Computed values

## ScSbSeTe2 (C2/m)
r2SCAN+D3(BJ) results
orientationally averaged effective hole mass (harmonic average): 0.398 m₀

## Rb3NaAuICl2 (Pm), strained +1.5% in shear between [100] and [010]
MVS results
calculated min. direct gap: 3.123 eV

## Mn2CoIn (F-43m), -0.5% equibiaxial strain in (111)
optPBE-vdW results
remark: not the ground state
calculated band gap: 0.00 eV

## KCaBr3 (Cmcm)
PET-OMat-S (machine-learned potential) results
lowest q = 0 optical phonon frequency ν_opt (minus sign if imaginary): 36.15 1/cm

## CuZnSn2O6 (R3)
PBEsol results
formation energy from the elements: -1.34 eV atom⁻¹

## Ti6GaSb (Pm-3)
r2SCAN results
volume: 16.9 Å^3/atom

## KSe8 (I4/mmm)
HSE06 results
volume: 36.7 Å^3/atom

## Au7Cu (Fm-3m)
PET-OMat-S (machine-learned potential) results
G_H: 10.71 GPa
Young's modulus (Voigt–Reuss–Hill average): 31.27 GPa
elastic stiffness coefficient c11: 137.4 GPa
elastic stiffness coefficient c12: 127.2 GPa
elastic stiffness coefficient c44: 17.56 GPa
Hill-averaged Poisson ratio: 0.460

## K4H2ClBr (P2/m), +3% equibiaxial strain in (001)
PET-OMat-S (machine-learned potential) results
lowest q = 0 optical phonon frequency ν_opt (minus sign if imaginary): 49.42 1/cm

## YAl3N4 (R3m)
r2SCAN+D3(BJ) results
calculated min. direct gap: 3.238 eV

## InGa3As2N2 (Pm)
r2SCAN results
D_calc: 5.961 g cm⁻³
avg. NN distance r_NN: 2.133 Å
unit cell dimension a: 6.074 Å
lattice constant b: 3.605 Å
lattice parameter c: 6.387 Å
conventional unit cell angle β: 91.38 deg

## Ta3Pt (Pm-3n)
r2SCAN results
incompressibility: 241 GPa